DFT results

At the rev-vdW-DF2 level, rock salt HgO shows a formation energy of -0.29 eV per atom. In experiments on HgO (montroydite (red, orthorhombic), Pnma), the formation enthalpy is -90.83 kJ/mol (298.15 K).